DFT results

Task: estimate the r2SCAN result for V<sub>4</sub>Au<sub>2</sub>C<sub>3</sub> in P-3m1.
Answer: formation energy per atom -0.47 eV atom⁻¹

Q: What does r2SCAN give for BaAu<sub>2</sub>SnSe<sub>4</sub> in P-42<sub>1</sub>c?
A: The volume per atom is 29.4 A^3/atom.

Task: estimate the r2SCAN result for W2Co3Ru3 in Pm.
Answer: theoretical VBM–CBM gap 0.00 eV

Q: What does r2SCAN give for the (-111) surface of In7GeCAs7S32 in P1?
A: The surface energy γ is 0.34 J/m^2.

Task: estimate the r2SCAN+rVV10 result for CaPbBi2Mn4Al2O16 in Pm.
Answer: net magnetization 0.00 μB per atom

Task: estimate the r2SCAN result for a (010)-oriented ordered Ba<sub>0.5</sub>Sr<sub>2.5</sub>VO<sub>8</sub>As surface in P-1 (remark: about 2.4 eV more on a face of like energy).
Answer: semilocal electron affinity χ = E<sub>vac</sub> − E<sub>C</sub> 0.69 eV and ionisation potential from a semi-local functional 4.96 eV

Task: estimate the r2SCAN result for Al4Si3O12 in I-42d.
Answer: formation energy per atom -3.16 eV atom⁻¹

Task: estimate the r2SCAN result for Cs<sub>8</sub>(NO<sub>2</sub>)(N<sub>3</sub>)<sub>7</sub> in Pc.
Answer: net magnetization 0.00 μB per atom

Q: What does r2SCAN+rVV10 give for ordered Hf<sub>0.5</sub>Zr<sub>0.5</sub>Se<sub>2</sub> in P-3m1?
A: The crystallographic density D<sub>x</sub> is 6.38 g/cm3, the energy above the lowest-energy combination of other phases is 1 meV atom⁻¹ and the atomization energy per atom is 5.47 eV atom⁻¹.

Task: estimate the r2SCAN result for TiV<sub>2</sub>Tc<sub>2</sub>Co in Cmmm.
Answer: average energy of a set of vacancies 2.76 eV

Q: What does r2SCAN give for Rb<sub>3</sub>MnRh<sub>2</sub>Sn<sub>4</sub>O<sub>14</sub> in P-1?
A: The volume per atom is 16.6 A^3/atom.

Q: What does r2SCAN+rVV10 give for a (10-17)-oriented TlInSeS surface in R3m?
A: The surface energy γ is 0.41 J/m^2.

Q: What does r2SCAN+rVV10 give for Ba<sub>2</sub>CuSi in R3m?
A: The crystallographic density D<sub>x</sub> is 4.21 g/cm3, the energy above the lowest-energy combination of other phases is 44 meV atom⁻¹, the atomization energy per atom is 3.66 eV atom⁻¹ and the electronic DOS g(E<sub>F</sub>) is 0.72 per eV per atom.

Q: What does r2SCAN+rVV10 give for ordered In<sub>0.75</sub>Al<sub>0.25</sub>Se in I-42m?
A: The net magnetization is 0.00 μB per atom.

Task: estimate the r2SCAN result for Co2Ni2Ga in I4/mmm.
Answer: net magnetization 0.00 μB per atom

Task: estimate the r2SCAN result for SnGe<sub>19</sub>Si<sub>12</sub> in I-43m.
Answer: bulk modulus B<sub>0</sub> 80 GPa